{"compound": "Ba5C2O10Sr", "space_group": "P1", "method": "r2SCAN", "density [g/cm³]": 5.80, "cohesive energy [eV/atom]": 5.63}
{"compound": "MgN2Ti", "space_group": "R-3m", "method": "r2SCAN", "density [g/cm³]": 4.26, "energy above competing phases [meV/atom]": -119, "cohesive energy [eV/atom]": 5.56}
{"compound": "S4SiSr2", "space_group": "Fd-3m", "method": "r2SCAN+rVV10", "density [g/cm³]": 3.15, "energy above competing phases [meV/atom]": 273, "cohesive energy [eV/atom]": 4.57, "measured": "S4SiSr2 (monoclinic, P21/m): density 3.23 g/cm³ (X-ray density)"}
{"compound": "CaLuO13Si3Y3", "space_group": "P63", "method": "r2SCAN", "density [g/cm³]": 5.04, "energy above competing phases [meV/atom]": 3, "cohesive energy [eV/atom]": 6.89}
{"compound": "C7H5N3S2", "space_group": "P1", "method": "r2SCAN+D4", "density [g/cm³]": 1.44, "energy above competing phases [meV/atom]": 355}
{"compound": "Co2Na7O6Rb", "space_group": "C2/m", "method": "r2SCAN", "density [g/cm³]": 3.08, "energy above competing phases [meV/atom]": -4, "cohesive energy [eV/atom]": 3.56}
{"compound": "B2Ir2Th", "space_group": "Fddd", "method": "PBEsol", "density [g/cm³]": 14.29, "states at Fermi level [per eV per atom]": 0.51}
{"compound": "A-site-ordered perovskite Cu3O12Sn4Sr", "method": "r2SCAN", "density [g/cm³]": 6.89, "energy above competing phases [meV/atom]": 19, "cohesive energy [eV/atom]": 4.70}
{"compound": "Ga2MgN4Si", "space_group": "Pmn21", "method": "PBE", "density [g/cm³]": 4.56, "energy above competing phases [meV/atom]": 6, "cohesive energy [eV/atom]": 4.84}
{"compound": "CoGeNa2O4", "space_group": "Pmn21", "method": "r2SCAN+U", "density [g/cm³]": 3.77, "energy above competing phases [meV/atom]": 28}
{"compound": "BiCaHSr", "space_group": "P4/nmm", "method": "r2SCAN", "density [g/cm³]": 5.38, "energy above competing phases [meV/atom]": -6, "cohesive energy [eV/atom]": 3.10}
{"compound": "Co5Sc", "space_group": "Cmmm", "method": "r2SCAN", "density [g/cm³]": 7.24, "energy above competing phases [meV/atom]": 41, "cohesive energy [eV/atom]": 4.71, "states at Fermi level [per eV per atom]": 0.78}
{"compound": "CaSi2SrZn2", "space_group": "P-3m1", "system": "NSP calculation", "method": "r2SCAN", "density [g/cm³]": 3.89, "cohesive energy [eV/atom]": 3.22, "states at Fermi level [per eV per atom]": 0.162}
{"compound": "C36ClF5Rb6", "space_group": "Pm", "system": "NSP calculation", "method": "r2SCAN+rVV10", "density [g/cm³]": 2.98, "cohesive energy [eV/atom]": 6.68}
{"compound": "barium plumbate", "space_group": "Imma", "method": "r2SCAN", "density [g/cm³]": 8.26, "energy above competing phases [meV/atom]": -30, "cohesive energy [eV/atom]": 4.59, "measured": "BaPbO3 (perovskite type): density 8.352 g/cm³ (X-ray cell volume)"}
{"compound": "Al2NiZr", "space_group": "Cmcm", "method": "r2SCAN", "density [g/cm³]": 5.41, "energy above competing phases [meV/atom]": 6, "cohesive energy [eV/atom]": 5.05, "states at Fermi level [per eV per atom]": 0.36}